DFT results

Q: What does PBE+rVV10L give for a (101̄0)-oriented surface of indium (P6₃/mmc) (5.7 Å thick film)?
A: The work function Φ is 4.10 eV.
In the lab, In (I4/mmm) shows a work function of 4.2 eV (clean surface in vacuum).

Task: estimate the HSE06@PBE result for a sheet of WMo3O12 (Cm) (1 layer) (remark: doubtful).
Answer: ionization potential 9.69 eV

Q: What does PW91 give for a (112̄0)-oriented surface of Ga₂CS (R3m) (7.0 Å thick film) (remark: doubtful: it includes the strain energy of another functional's geometry)?
A: The surface formation energy is 0.96 J m⁻².

Task: estimate the revTPSS result for In substituting for Si in KAlSiO4 (P31c) (1 in 6) (remark: doubtful: it includes the strain energy of another functional's geometry).
Answer: substitution energy E_sub 8.15 eV

Task: estimate the PBEsol result for a neutral aluminum vacancy (V(Al)) (site 3 of 7) in Al₇AsSb₆ (R3m) (42-atom cell, chemical potentials of the pure elements) (remark: doubtful: it relaxed to a cell whose proportions differ from the given one's by over 8%).
Answer: defect formation enthalpy ΔHf 2.66 eV

Q: What does revTPSS give for Hg₅STe₄ (Imm2) (remark: doubtful: it includes the strain energy of another functional's geometry)?
A: The E_form is -0.08 eV per atom.

Q: What does PBEsol give for the (001) surface of ZrNi4As2 (P42/mnm) (3.7 Å film)?
A: The theoretical E_gap is 0.00 eV.

Task: estimate the LDA result for a (010)-oriented surface of ZnCdO₂ (Cm) (5.1 Å thick film).
Answer: ionization potential 6.07 eV

Task: estimate the r2SCAN result for a (0001)-oriented surface of Ni3Ti-type Pd₃Hf (16.3 Å thick film) (remark: doubtful: it includes the strain energy of another functional's geometry).
Answer: surface formation energy 1.71 J m⁻²

Q: What does PBE give for rhodium incorporated on the chromium sublattice (Rh(Cr)) in GaCr₂AuO₄ (C2/m) (ε_biaxial = -1%, strain plane (001) in the ordered-cell basis, Rh doping level 25%) (remark: not the ground state)?
A: The density of states within about 0.4 eV of the Fermi energy is 0.185 states/eV per atom, the spin polarization near the Fermi level is 21.58 %, the net spin magnetic moment per cell is 8.76 Bohr magnetons and the maximum atom-resolved spin moment is 2.751 Bohr magnetons.

Task: estimate the CHGNet 0.3.0 (machine-learned potential) result for a (010)-oriented surface of aluminum selenide (Cc) (6.7 Å thick film).
Answer: surface formation energy 0.02 J m⁻²

Q: What does revTPSS give for a neutral oxygen vacancy (V(O)) (next to 1 Ta and 2 Y) in yttrium tantalate (I4̄m2) (30-atom cell, chemical potentials of the pure elements) (remark: doubtful: it includes the strain energy of another functional's geometry)?
A: The defect formation enthalpy ΔHf is 6.35 eV.

Task: estimate the PBE+D3(BJ) result for a sheet of GeCrTe3 (R-3) (1 layer) (remark: doubtful: the gap is so narrow that the bands may be inverted).
Answer: hole effective mass (harmonic mean over directions) 0.176 mₑ

Q: What does PBEsol give for Ge₂SiN₄ (Cc)?
A: The unit-cell parameter a is 6.728 Å, the lattice constant b is 9.448 Å and the lattice constant c is 5.787 Å.

Task: estimate the PBEsol result for Mn3Fe4 (R-3m).
Answer: unit-cell parameter a 3.934 Å, lattice constant c 16.80 Å, density ρ 8.592 g/cm3, average distance from each atom to its closest neighbor 2.388 Å and minimum interatomic distance 2.357 Å

Q: What does PBE+D3(BJ) give for AlBN₂ (Imm2)?
A: The unit-cell parameter a is 2.674 Å, the lattice constant b is 25.23 Å, the lattice constant c is 4.554 Å, the density ρ is 2.845 g/cm3, the average distance from each atom to its closest neighbor is 1.629 Å and the mean nearest-neighbour (NN) separation for nitrogen is 1.588 Å.

Q: What does r2SCAN give for a neutral single vacancy (V(Pd)) (site 1 of 2) in dhcp palladium (P6₃/mmc) (simulation box of 36 atoms) (remark: doubtful)?
A: The density of states within about 0.4 eV of the Fermi energy is 1.571 states/eV per atom.

Q: What does r2SCAN give for a (100)-oriented surface of Cd₅S₃Se₂ (I4̄m2) (8.4 Å thick film)?
A: The surface formation energy is 0.41 J m⁻².

Task: estimate the PET-MAD-S 1.6 (machine-learned potential) result for the (001) surface of C54 TiSi2 (Fddd) (10.7 Å film).
Answer: surface formation energy 1.95 J m⁻²

Task: estimate the PBEsol result for carbon incorporated on the nitrogen sublattice (C(N)) (next to 6 Ti) in Ti₂Zr₂HfN₅ (R3̄m) (dopant: C, 20%).
Answer: density of states within about 0.4 eV of the Fermi energy 0.324 states/eV per atom

Q: What does PBE give for a (112̄0)-oriented surface of Zn₃Hg₂S₄Se (R3m) (7.9 Å thick film) (remark: doubtful: it includes the strain energy of another functional's geometry)?
A: The surface formation energy is 0.26 J m⁻².

Q: What does HSEsol give for Rh₄MnMgO₈ (F4̄3m) (remark: doubtful: it includes the strain energy of another functional's geometry)?
A: The energy relative to the composition-weighted average of MgRh₂O₄ and MnRh₂O₄ in their Fd3̄m forms is 0.783 meV/atom.

Task: estimate the PET-MAD-S 1.6 (machine-learned potential) result for the (010) surface of ZrWN2O2 (Pc) (10.2 Å film).
Answer: surface formation energy 0.46 J m⁻²

Q: What does PBEsol give for D019 GaFe₃?
A: The unit-cell parameter a is 5.094 Å, the lattice constant c is 4.111 Å, the density ρ is 8.529 g/cm3, the average distance from each atom to its closest neighbor is 2.469 Å and the minimum interatomic distance is 2.442 Å.